First-principles data

formula & symmetry & case & method & result & expt. \\
\hline
Cu & - & (110) film, about 11 Å thick, with Sb for the outermost Cu & DFT (PBEsol) & mean NN distance 2.516 Å; thickness between the outermost atoms 10.94 Å; shortest interatomic distance between a substituted site and the remainder of the film 2.761 Å & - \\
(1 1 0) rock-salt TiN surface & - & 5.9 Å slab & DFT (PBE) & work function Φ 3.27 eV & TiN (Fm-3m): work function 4.6 eV \\
(0 0 1) In2O3 surface & C2/c & 5.3 Å slab & DFT (PBEsol) & ionization potential 6.75 eV & In2O3 (Ia-3): ionisation energy 8.15 eV \\
(11-20) Ca2BaSb2 surface & P-3m1 & 7.6 Å slab & PET-OMat-S (machine-learned potential) & specific surface energy 0.55 J/m^2 & - \\
Ag3W & Fm-3m & - & EAM (force field) & bulk modulus B_0 142 GPa & - \\
AlCu & R-3m & (11-20) surface, 9.6 Å film & DFT (PBEsol) & specific surface energy 1.31 J/m^2 & - \\
(0 0 1) Pt3Li2B surface & P4_332 & 10.1 Å slab & PET-OMAD-S (machine-learned potential) & specific surface energy 1.66 J/m^2 & - \\
(11-20) ordered Si0.25Ge0.75 surface & P3m1 & H-passivated thin film, t = 4.0 Å & DFT (PBE) & slab thickness between the outermost non-H nuclei 1.970 Å; shortest distance between non-H atoms 2.402 Å & - \\